Computed values

According to rev-vdW-DF2, the reaction Cu(CH3CH(CH2)CH3)* + H* → Cu* + CH3CH(CH3)CH3* on Al/Cu-terminated θ-CuAl2(101) (remark: the barrier may be far too high, as the path may not begin at the reactant's lowest pose; the path may not begin at the reactant's pose) has a Cu-C distance in the transition state (breaking bond) of 2.14 Å, a C-H distance in the transition state (forming bond) of 1.82 Å, a magnitude of the transition state's imaginary frequency (rigid slab) of 588 cm-1, a net Bader charge on the adsorbate in the transition state of -0.95 e and a zero-point correction to the forward barrier of -0.01 eV.